Calculated properties

formula; symmetry; case; theory; remark; lowest optical phonon frequency at Γ (imaginary shown as negative) [cm^-1]
Ga2PAs; P3m1, trigonal; +2.4% biaxial (0001) strain at constant perpendicular cell length; MACE-MPA-0+D3(BJ) (machine-learned potential); -; 80.43
MoZrN2; P-6m2, hexagonal; lattice fixed to that of HfZrN2; PET-OMAD-S (machine-learned potential); -; 80.15
Ta2Zr3CN4; I4/mmm, tetragonal; -; PET-MAD-S 1.6 (machine-learned potential); -; 21.34
TaNbP2; P-6, hexagonal; -; PET-MAD-S 1.6 (machine-learned potential); -; -51.62
BiSbSe3; R3m; -; PET-OMAD-S+D3(BJ) (machine-learned potential); -; 51.99
TiAg3; Pm-3m, cubic; -; DFT-PBE; -; 92.34
BaSrTiSnO6; Pmmm, orthorhombic; external pressure of 2.5 GPa; PET-OMat-S+D3(BJ) (machine-learned potential); -; -221.7
Ga2Al2P3Sb; Pm, monoclinic; -; DFT (LDA); -; 64.29
Cd3Se2Te; Cmc2_1, orthorhombic; [100] axis strained uniaxially by -3.6%; PET-OMAD-S+D3(BJ) (machine-learned potential); -; 25.04
AlGa3P4; P-43m; +3% biaxial strain in the (001) plane; GFN1-xTB (tight binding); -; 91.63
CaYb; Pmmn; -; PET-OMat-S (machine-learned potential); doubtful: it relaxed to a cell whose proportions differ from the given one's by over 8%; 30.48
O3-type NaCrS2; -; -3% biaxial strain parallel to (0001); DFT-PBE; -; 159.4
pyrite-type ZnS2; -; -; DFT-PBEsol; -; 74.52
Sc2AlN3; Immm, orthorhombic; -1.5% biaxial strain parallel to (001); DFT-PBEsol; -; 200.7
Al2NP; P3m1, trigonal; +2.4% biaxial strain parallel to (0001); PET-OMat-S (machine-learned potential); -; 142.5
trigonal Se; -; -; rVV10; -; 113.6